First-principles data

compound & system & functional & remark & reaction energy of the conversion [eV] \\
\hline
clean a-HfO$_{2}$ & reaction Hf* + SiF4(g) → [1 Si in Hf's place]* + HfF4(g) at a top Hf atom (originally bonded to 5 O), A = 1.19 nm² per surface cell & r²SCAN+rVV10 & not checked against measurements; one patch of a glass that a learned potential made & 1.34 \\
unmodified ($\bar{1}$11) face of monoclinic-phase ZrO$_{2}$ & reaction Zr* + WF6(g) → [1 W in Zr's place, with 2 F adsorbed]* + ZrF4(g) at a top Zr atom (originally bonded to 6 O), A = 1.33 nm² per surface cell & r²SCAN+rVV10 & not checked against measurements & -1.58 \\
bare bixbyite-type In$_{2}$O$_{3}$(111) & reaction In* + SiCl4(g) → [1 Si in In's place, with 1 Cl adsorbed]* + InCl3(g) at a top In atom (originally bonded to 5 O), A = 1.78 nm² per surface cell & rev-vdW-DF2//r²SCAN+rVV10 & not checked against measurements & -1.85 \\
unmodified α-Al$_{2}$O$_{3}$(0001) surface & reaction Al* + HfCl4(g) → [1 Hf in Al's place, with 1 Cl adsorbed]* + AlCl3(g) at a top Al atom (originally bonded to 3 O), A = 1.37 nm² per surface cell & ωB97M-V//r²SCAN+rVV10 & not checked against measurements & -0.49 \\
bare MgO(100) & reaction Mg* + TiCl4(g) → [1 Ti in Mg's place, with 2 Cl adsorbed]* + MgCl2(g) at a top Mg atom (originally bonded to 5 O), 1.41 nm² cell & RPBE//r²SCAN+rVV10 & not checked against measurements & -0.08 \\
bare wurtzite ZnO(10-10) & reaction Zn* + BBr3(g) → [1 B in Zn's place, with 1 Br adsorbed]* + ZnBr2(g) at a top Zn atom (originally bonded to 3 O), 1.34 nm² cell & HSE06-D3(BJ)//r²SCAN+rVV10 & not checked against measurements & -3.94 \\
clean (100) surface of NiO & reaction Ni* + TiCl4(g) → [1 Ti in Ni's place, with 2 Cl adsorbed]* + NiCl2(g) at a top Ni atom (originally bonded to 5 O), A = 1.38 nm² per surface cell & r²SCAN+rVV10 & not checked against measurements & -0.79 \\
bare rutile TiO2(110) & reaction Ti* + 2 Ga(CH3)3(g) → [2 Ga in Ti's place, with 2 CH3 adsorbed]* + Ti(CH3)4(g) at a top Ti atom (originally bonded to 5 O), 1.15 nm² cell & HSE06-D3(BJ)//r²SCAN+rVV10 & not checked against measurements; a state may be metastable; sensitive to the slab's thickness; the new atom lies far from the old one's site & 1.74 \\
unmodified α-Fe$_{2}$O$_{3}$(01$\bar{1}$2) surface & reaction Fe* + SiCl4(g) → [1 Si in Fe's place, with 1 Cl adsorbed]* + FeCl3(g) at a top Fe atom (originally bonded to 5 O), A = 1.35 nm² per surface cell & HSE06-D3(BJ)//r²SCAN+rVV10 & not checked against measurements; a state may be metastable & -1.21 \\
bare β-Ga2O3(010) & reaction Ga* + WCl6(g) → [1 W in Ga's place, with 3 Cl adsorbed]* + GaCl3(g) at a top Ga atom (originally bonded to 3 O), 1.37 nm² cell & rev-vdW-DF2//r²SCAN+rVV10 & not checked against measurements; the surface is metastable, as it has a lower form & -5.71 \\
bare bixbyite-type Y$_{2}$O$_{3}$(111) & reaction Y* + HfCl4(g) → [1 Hf in Y's place, with 1 Cl adsorbed]* + YCl3(g) at a top Y atom (originally bonded to 5 O), A = 1.94 nm² per surface cell & ωB97M-V//r²SCAN+rVV10 & not checked against measurements & -2.22 \\